Within r2SCAN-D4//ωB97X-D3(BJ), the gas-phase reaction Rh(hfac)(CO)2 + Si2H6 → Rh(SiH3)2(hfac)(CO)2 (hfac: hexafluoroacetylacetonate) (remark: the same calculation in ωB97M-V missed its lab check on transition metals' reaction enthalpies) is found to have an enthalpy of reaction at 298 K of -49.4 kJ/mol.
the reaction of SiBr2I2 with HI to form SiBrI3 and HBr in the gas phase was studied in PBE0-D3(BJ)//ωB97X-D3(BJ), where its enthalpy of reaction at 298 K equals 6.9 kJ/mol.
the protonolysis reaction AlH(CH3)2 + HN(CH3)2 → Al(N(CH3)2)(CH3)2 + H2 in the gas phase was studied in PBE0-D3(BJ)//ωB97X-D3(BJ), where its enthalpy of reaction at 298 K equals -82.9 kJ/mol.
Within r2SCAN-D4//ωB97X-D3(BJ), the gas-phase reaction between RhCl3 and SiHCl yielding the insertion product Rh(SiHCl2)Cl2 (remark: the same calculation in ωB97M-V missed its lab check on transition metals' reaction enthalpies; a ground state's spin is unsure) is found to have an enthalpy of reaction at 298 K of -378.5 kJ/mol.
Within CCSD(T)//ωB97X-D3(BJ), gas-phase abstraction from SiBr4 by GeH3 to form SiBr3 and GeH3Br is found to have an enthalpy of reaction at 298 K of 21.5 kJ/mol.
gas-phase CH3CH2I activation by Ni(PF3)3 through oxidative addition to yield Ni(C2H5)I(PF3)3 was studied in PW6B95-D3(BJ)//ωB97X-D3(BJ) (remark: the same calculation in ωB97M-V missed its lab check on transition metals' reaction enthalpies; the path may end in a higher isomer of the product), where its enthalpy of reaction at 298 K equals -51.6 kJ/mol.
Within CCSD(T)//ωB97X-D3(BJ), the exchange reaction BBr3(g) + Al(CH3)2Cl(g) → BBr2Cl(g) + Al(CH3)2Br(g) (remark: not checked against measurements) is found to have an enthalpy of reaction at 298 K of -8.0 kJ/mol.
Within PW6B95-D3(BJ)//ωB97X-D3(BJ), the gas-phase abstraction Rh(EtCp)(cod) + H → Rh(cyclo[C(CHCH3)CHCHCHCH])(cod) + H2 (cod: 1,5-cyclooctadiene) (remark: the same calculation in ωB97M-V missed its lab check on transition metals' reaction enthalpies) is found to have an enthalpy of reaction at 298 K of -70.2 kJ/mol.
Within PBE0-D3(BJ)//ωB97X-D3(BJ), the exchange reaction MoH(O)2Br(g) + BH3(g) → MoH2(O)2(g) + BH2Br(g) (remark: not checked against measurements) is found to have an enthalpy of reaction at 298 K of 63.6 kJ/mol.
Within ωB97M-V//ωB97X-D3(BJ), the exchange reaction TaH2(CH3)Cl2(g) + BH3(g) → TaH3Cl2(g) + BH2CH3(g) (remark: not checked against measurements) is found to have an enthalpy of reaction at 298 K of -20.2 kJ/mol, a ΔGr at 1 bar and 100 °C of -28.9 kJ/mol, a ΔGr at 1 bar and 200 °C of -31.7 kJ/mol, a ΔGr at 1 bar and 300 °C of -34.5 kJ/mol and a ΔGr at 1 bar and 400 °C of -37.4 kJ/mol.
the gas-phase protolysis MoO2(acac)2 + HN(CH3)2 → MoO2(N(CH3)2)(acac) + Hacac (Hacac: acetylacetone (enol), acac: acetylacetonate) was studied in PW6B95-D3(BJ)//ωB97X-D3(BJ) (remark: the same calculation in ωB97M-V missed its lab check on transition metals' reaction enthalpies), where its enthalpy of reaction at 298 K equals 43.8 kJ/mol.
the gas-phase ligand exchange Cu(acac)2 + Al(C2H5)3 → Cu(C2H5)(acac) + Al(C2H5)2(acac) (acac: acetylacetonate) was studied in ωB97M-V//ωB97X-D3(BJ) (remark: not checked against measurements), where its enthalpy of reaction at 298 K equals -108.4 kJ/mol, its ΔGr at 1 bar and 100 °C equals -112.5 kJ/mol, its ΔGr at 1 bar and 200 °C equals -113.9 kJ/mol, its ΔGr at 1 bar and 300 °C equals -115.3 kJ/mol and its ΔGr at 1 bar and 400 °C equals -116.8 kJ/mol.
the reaction of SiHCl3 with CH3SH to form SiCl3SCH3 and H2 in the gas phase was studied in ωB97M-V//ωB97X-D3(BJ), where its enthalpy of reaction at 298 K equals -50.6 kJ/mol, its ΔGr at 1 bar and 100 °C equals -34.7 kJ/mol, its ΔGr at 1 bar and 200 °C equals -30.4 kJ/mol, its ΔGr at 1 bar and 300 °C equals -26.5 kJ/mol and its ΔGr at 1 bar and 400 °C equals -22.7 kJ/mol.
Within CCSD(T)//ωB97X-D3(BJ), the gas-phase reaction between RuF5 and SiF2 yielding the insertion product Ru(SiF3)F4 (remark: the same calculation in ωB97M-V missed its lab check on transition metals' reaction enthalpies; a species has a lower, rearranged form) is found to have an enthalpy of reaction at 298 K of -431.1 kJ/mol.
the gas-phase oxidative addition Ir(CH2CHCH2)(CO)3 + H2 → IrH2(CH2CHCH2)(CO)3 was studied in r2SCAN-D4//ωB97X-D3(BJ) (remark: the same calculation in ωB97M-V missed its lab check on transition metals' reaction enthalpies), where its enthalpy of reaction at 298 K equals -5.8 kJ/mol.
the gas-phase ligand exchange Sn(N(CH3)2)4 + AlCl3 → Sn(N(CH3)2)3Cl + Al(N(CH3)2)Cl2 was studied in PBE0-D3(BJ)//ωB97X-D3(BJ) (remark: not checked against measurements), where its enthalpy of reaction at 298 K equals -50.0 kJ/mol.
Within ωB97M-V//ωB97X-D3(BJ), the gas-phase protolysis Mo((CH3)3CN)2(N(CH3)2)2 + CH3OH → Mo((CH3)3CN)2(N(CH3)2)(CH3O) + HN(CH3)2 (remark: this method missed its lab check on transition metals' reaction enthalpies) is found to have an enthalpy of reaction at 298 K of -26.0 kJ/mol, a ΔGr at 1 bar and 100 °C of -27.9 kJ/mol, a ΔGr at 1 bar and 200 °C of -28.4 kJ/mol, a ΔGr at 1 bar and 300 °C of -28.9 kJ/mol and a ΔGr at 1 bar and 400 °C of -29.4 kJ/mol.
the exchange reaction ScH2Cl(g) + SiH4(g) → ScH3(g) + SiH3Cl(g) was studied in PBE0-D3(BJ)//ωB97X-D3(BJ) (remark: not checked against measurements), where its enthalpy of reaction at 298 K equals 146.2 kJ/mol.
Within ωB97M-V//ωB97X-D3(BJ), the gas-phase reaction between ScCl3 and SiHCl yielding the insertion product Sc(SiHCl2)Cl2 (remark: this method missed its lab check on transition metals' reaction enthalpies; a species has a lower isomer; the bond is only partly broken in the product) is found to have an enthalpy of reaction at 298 K of -123.1 kJ/mol, a ΔGr at 1 bar and 100 °C of -64.5 kJ/mol, a ΔGr at 1 bar and 200 °C of -48.1 kJ/mol, a ΔGr at 1 bar and 300 °C of -31.9 kJ/mol and a ΔGr at 1 bar and 400 °C of -15.8 kJ/mol.
Within r2SCAN-D4//ωB97X-D3(BJ), the gas-phase oxidative addition Rh(acac)(cod) + N2H4 → Rh(acac)(NH2)2(cod) (acac: acetylacetonate, cod: 1,5-cyclooctadiene) (remark: the same calculation in ωB97M-V missed its lab check on transition metals' reaction enthalpies) is found to have an enthalpy of reaction at 298 K of -4.2 kJ/mol.